| Crystal | Theory | Remark | 200 °C forward rate constant per site at unit coverages, log10(k/s⁻¹) | 300 °C forward rate constant per site at unit coverages, log10(k/s⁻¹) | 400 °C forward rate constant per site at unit coverages, log10(k/s⁻¹) | log10(k_rev/s⁻¹) at 300 °C, per site at unit coverages |
|---|---|---|---|---|---|---|
| the reaction NH3* + Cl* → NH2* + HCl* on Mo(321) | harmonic transition-state theory on r²SCAN+rVV10//rev-vdW-DF2 | the same calculation in rev-vdW-DF2 missed its lab check on barriers; the barrier may be too low, as DFT didn't follow the whole path | -11.2 | -7.1 | -4.1 | 5.5 |
| elementary step CH2C(C)C(CH)CH2* + O* → CH2C(C)C(C)CH2* + OH* on Ru(10-15) | harmonic transition-state theory on r²SCAN+rVV10//rev-vdW-DF2 | the same calculation in rev-vdW-DF2 missed its lab check on barriers | -2.1 | 0.6 | 2.5 | -0.7 |